Computed values

Crystal	Space group	System	Theory	Remark	Result
monoclinic gallia	-	interstitial zinc, charge state +2, free-carrier scattering neglected, defect concentration 1 × 10²⁰ cm⁻³	HSE06 (partly with r²SCAN force constants) + T-matrix and Boltzmann transport	the same calculation in r2SCAN missed its lab check on dopants that give free carriers; the defect's scattering is probably a little low	average inverse relaxation time for phonon-defect scattering at 1.5 THz 12 ns⁻¹; average inverse relaxation time for phonon-defect scattering at 2 THz 83 ns⁻¹; average inverse relaxation time for phonon-defect scattering at 3 THz 190 ns⁻¹; average inverse relaxation time for phonon-defect scattering at 4 THz 160 ns⁻¹; average inverse relaxation time for phonon-defect scattering at 6 THz 150 ns⁻¹
cubic zinc(II) selenide	-	germanium dopant on a zinc site, charge state +2, free-carrier scattering neglected, defect concentration 1 × 10²⁰ cm⁻³	HSE06 (partly with r²SCAN force constants) + T-matrix and Boltzmann transport	the same calculation in r2SCAN missed its lab check on dopants that give free carriers; the defect's scattering is probably a little low; the change in the bonds probably reaches beyond the atoms calculated	average inverse relaxation time for phonon-defect scattering at 0.5 THz 0.022 ns⁻¹; average inverse relaxation time for phonon-defect scattering at 1 THz 0.45 ns⁻¹; average inverse relaxation time for phonon-defect scattering at 1.5 THz 7.6 ns⁻¹; average inverse relaxation time for phonon-defect scattering at 2 THz 64 ns⁻¹; average inverse relaxation time for phonon-defect scattering at 3 THz 39 ns⁻¹
boron nitride (BN)	F-43m	hydrogen dopant on a nitrogen site, neutral, H relaxed off-center, defect concentration 1 × 10²⁰ cm⁻³	r²SCAN + T-matrix and Boltzmann transport	this method missed its lab check	average inverse relaxation time for phonon-defect scattering at 3 THz 1.0 ns⁻¹; average inverse relaxation time for phonon-defect scattering at 4 THz 3.6 ns⁻¹; average inverse relaxation time for phonon-defect scattering at 6 THz 28 ns⁻¹; average inverse relaxation time for phonon-defect scattering at 8 THz 170 ns⁻¹; average inverse relaxation time for phonon-defect scattering at 12 THz 300 ns⁻¹; average inverse relaxation time for phonon-defect scattering at 16 THz 160 ns⁻¹
zincblende boron monoarsenide	-	nickel dopant on a boron site, charge state +1, free-carrier scattering neglected, defect concentration 1 × 10²⁰ cm⁻³	PBEsol (partly with r²SCAN force constants) + T-matrix and Boltzmann transport	the same calculation in r2SCAN missed its lab check on dopants that give free carriers; rough, as its electronic state depends on the k-points; the force constants are rough; sensitive to a small gap between the defect's levels	average inverse relaxation time for phonon-defect scattering at 1.5 THz 6.3 ns⁻¹; average inverse relaxation time for phonon-defect scattering at 2 THz 40 ns⁻¹; average inverse relaxation time for phonon-defect scattering at 3 THz 210 ns⁻¹; average inverse relaxation time for phonon-defect scattering at 4 THz 140 ns⁻¹; average inverse relaxation time for phonon-defect scattering at 6 THz 72 ns⁻¹; average inverse relaxation time for phonon-defect scattering at 8 THz 74 ns⁻¹
zincblende aluminium arsenide	F-43m	tantalum dopant on an aluminum site, charge state +2, free-carrier scattering neglected, defect concentration 1 × 10²⁰ cm⁻³	HSE06 (partly with r²SCAN force constants) + T-matrix and Boltzmann transport	the same calculation in r2SCAN missed its lab check on dopants that give free carriers; the defect's scattering is probably a little low; from a small supercell, whose images affect the defect strongly	average inverse relaxation time for phonon-defect scattering at 0.5 THz 0.11 ns⁻¹; average inverse relaxation time for phonon-defect scattering at 1 THz 2.5 ns⁻¹; average inverse relaxation time for phonon-defect scattering at 1.5 THz 34 ns⁻¹; average inverse relaxation time for phonon-defect scattering at 2 THz 210 ns⁻¹; average inverse relaxation time for phonon-defect scattering at 3 THz 89 ns⁻¹; average inverse relaxation time for phonon-defect scattering at 4 THz 84 ns⁻¹
IGZO (ZnInGaO4)	R3m	lead dopant on an indium site, ordered model, q = +1, n_def = 1×10²⁰ cm⁻³, without phonon-carrier scattering	HSE06 (partly with r²SCAN force constants) + T-matrix and Boltzmann transport	the same calculation in r2SCAN missed its lab check on dopants that give free carriers; the defect's scattering is probably a little low; the real, disordered material conducts heat much less well	average inverse relaxation time for phonon-defect scattering at 0.5 THz 0.014 ns⁻¹; average inverse relaxation time for phonon-defect scattering at 1 THz 0.24 ns⁻¹; average inverse relaxation time for phonon-defect scattering at 1.5 THz 1.7 ns⁻¹; average inverse relaxation time for phonon-defect scattering at 2 THz 13 ns⁻¹; average inverse relaxation time for phonon-defect scattering at 3 THz 38 ns⁻¹; average inverse relaxation time for phonon-defect scattering at 4 THz 47 ns⁻¹
elemental silicon-I	-	strontium at a substitutional site, q = +1, S = 1/2, Sr relaxed off-site, no electron-phonon scattering, defect density 1e20 cm⁻³	HSE06 (partly with r²SCAN force constants) + T-matrix and Boltzmann transport	the same calculation in r2SCAN missed its lab check on dopants that give free carriers; leaves out scattering by the defect's spin or reorientation; rough, as its spin state depends on the k-points; rough, as an atom is too loosely held to be harmonic	average inverse relaxation time for phonon-defect scattering at 1 THz 4.1 ns⁻¹; average inverse relaxation time for phonon-defect scattering at 1.5 THz 260 ns⁻¹; average inverse relaxation time for phonon-defect scattering at 2 THz 90 ns⁻¹; average inverse relaxation time for phonon-defect scattering at 3 THz 84 ns⁻¹; average inverse relaxation time for phonon-defect scattering at 4 THz 200 ns⁻¹; average inverse relaxation time for phonon-defect scattering at 6 THz 190 ns⁻¹
bixbyite indium sesquioxide	Ia-3	selenium dopant on an oxygen site, charge state +4, off-site Se (interstitial–vacancy-like), free-carrier scattering neglected, defect concentration 1×10²⁰ cm⁻³	PBEsol (partly with r²SCAN force constants) + T-matrix and Boltzmann transport	the same calculation in r2SCAN missed its lab check on dopants that give free carriers; the defect's scattering is probably a little low	average inverse relaxation time for phonon-defect scattering at 0.5 THz 0.46 ns⁻¹; average inverse relaxation time for phonon-defect scattering at 1 THz 10 ns⁻¹; average inverse relaxation time for phonon-defect scattering at 1.5 THz 140 ns⁻¹; average inverse relaxation time for phonon-defect scattering at 2 THz 220 ns⁻¹; average inverse relaxation time for phonon-defect scattering at 3 THz 190 ns⁻¹; average inverse relaxation time for phonon-defect scattering at 4 THz 170 ns⁻¹